ScSe (P6_3/mmc, #194), neutral oxygen interstitial (O_{i}), Sc-rich limit, 36-atom supercell by SevenNet-l3i5 (machine-learned potential) → E_form -3.37 eV
Ru6GeSi5 (Pmmm, #47) by MS-B86bl → D(E) averaged from about 0.4 eV below to about 0.4 eV above EF 0.152 states/eV per atom
KAg3ClF5 (Pm, #6) by GGA-PBEsol → D(E) averaged from about 0.4 eV below to about 0.4 eV above EF 0.425 states/eV per atom
MnB2 (P6/mmm, #191), aluminum dopant on a boron site (Al_{B}), 1 in every 16 substituted by GGA-PBEsol → a-axis length 3.059 Å, lattice parameter c 2.883 Å, mean distance between the dopant and its 3 nearest neighbours 1.993 Å, ΔV/V (per-atom volumes) 5.100 %
U2Ir2Sn (P4/mbm, #127) by GGA-PBEsol → cell volume per atom 20.0 Å3/atom
PdSe (R3m) by r²SCAN → D(E) averaged from about 0.4 eV below to about 0.4 eV above EF 0.466 states/eV per atom
Pt3In (C2/m, #12), neutral hydrogen interstitial (H_{i}), In-rich limit, 32-atom supercell by GGA-PBEsol → E_form 0.13 eV
K4AgAuP2 (C2/m, #12), neutral phosphorus vacancy (V_{P}), simulation box of 32 atoms by LC-ωPBE → calculated HOMO-LUMO gap 0.000 eV
Ti4Zr2C5 (R-3m, #166), neutral titanium-on-zirconium antisite defect (Ti_{Zr}), 33-atom supercell, elemental reference states by PET-OMat-S (machine-learned potential) → E_form 0.69 eV
Ag2Cu2TeO6 (C2/m, #12) by GGA-PBEsol (remark: not the ground state) → heat of formation -0.57 eV per atom
ZrS (P4/nmm, #129), lithium dopant on a zirconium site (Li_{Zr}), dopant: Li, 6.25% by HSE12s → D(E) averaged from about 0.4 eV below to about 0.4 eV above EF 0.432 states/eV per atom
InSbSnS(11-20) surface (R3m, #160), 4.8 Å slab by LDA (remark: doubtful: it includes the strain energy of another functional's geometry) → E_surf 0.45 J/m^2
ordered Mg0.5Hg0.5S(010) surface (Pna2_1, #33), 8.1 Å slab by HSE06 → ionization energy 6.81 eV
CaMnIrGe2(100) surface (I-4m2, #119), 8.0 Å slab by r2SCAN+rVV10 → work function 3.82 eV
Fr3KBr2Cl2 (Cmmm) by GGA-PBEsol → S-wave velocity of the polycrystalline material 1.169 km/s, Debye characteristic temperature from elastic data 111.0 K
TaW2MoSe8 (Cm, #8) by rVV10 → D(E) averaged from about 0.4 eV below to about 0.4 eV above EF 0.310 states/eV per atom
Pb3CdSSe3, freestanding sheet by r²SCAN (remark: doubtful) → conduction band minimum below the vacuum level 3.29 eV
CaZnAsCl (R-3m, #166) by r2SCAN+D3(BJ) → electron effective mass m* 0.17 m0
monoclinic ZnAs2, manganese dopant on an arsenic site (Mn_{As}) (site 3 of 4), 1 in every 16 substituted by r²SCAN → a-axis length 9.390 Å, b 7.681 Å, lattice parameter c 8.048 Å, mean distance between the dopant and its 4 nearest neighbours 2.618 Å, ΔV/V (per-atom volumes) 0.884 %
Pd7Cu5 (C2/m), (100) surface, 3.6 Å film by GGA-PBEsol (remark: doubtful) → D(E) averaged from about 0.2 eV below to about 0.2 eV above EF 1.315 states/eV per atom
Ba2PI (R-3m, #166), neutral barium vacancy (V_{Ba}), 28-atom supercell, elemental reference states by PET-OMat-S (machine-learned potential) → E_form 4.28 eV
CaLaPTe (R3m), (11-20) surface, 10.8 Å film by HSE06 → conduction band minimum below the vacuum level 2.92 eV
ordered Mg0.25Cd0.5Zn0.25Te0.25S0.75 (Cm, #8) by GGA-PBEsol → heat of formation -0.73 eV per atom
MnS2 (P-3m1, #164), freestanding sheet, 1L by LDA → work function 5.85 eV